Compound  System  Functional  Remark  Result
charge-compensated Cd-doped tetragonal Hf0.5Zr0.5O2 (P42/nmc) with Cd on 9.38% of cation sites and vacancies on 4.69% of O sites  fully relaxed, single Zr15Hf14Cd3O61 SQS  r2SCAN+rVV10  the tetragonal cell is distorted, and is tetragonal only on average  mean Cd charge state from Bader partitioning, positive for electron loss 1.35 e; mean Hf charge state from Bader partitioning, positive for electron loss 2.73 e; mean Zr charge state from Bader partitioning, positive for electron loss 2.69 e; mean O charge state from Bader partitioning, positive for electron loss -1.35 e
O-deficient, Cd-doped monoclinic HfO2 (P21/c), 6.25% of cation sites holding Cd and 3.12% of O sites empty for charge neutrality  fully relaxed, single Hf30Cd2O62 SQS  r2SCAN+rVV10  -  mean Cd charge state from Bader partitioning, positive for electron loss 1.32 e; mean Hf charge state from Bader partitioning, positive for electron loss 2.72 e; mean O charge state from Bader partitioning, positive for electron loss -1.36 e
random zinc-blende Cd0.917Zn0.083Te alloy  -  DFT-r2SCAN  -  mean QTAIM (Bader) charge of Cd 0.62 e; mean QTAIM (Bader) charge of Zn 0.63 e; mean QTAIM (Bader) charge of Te -0.62 e
vacancy-compensated Cd-doped HfO2 in the antipolar Pbca structure, 9.38% Cd on cation sites, 4.69% V_O on O sites  fully relaxed, single Hf29Cd3O61 SQS  r2SCAN+rVV10  -  mean Cd charge state from Bader partitioning, positive for electron loss 1.33 e; mean Hf charge state from Bader partitioning, positive for electron loss 2.72 e; mean O charge state from Bader partitioning, positive for electron loss -1.36 e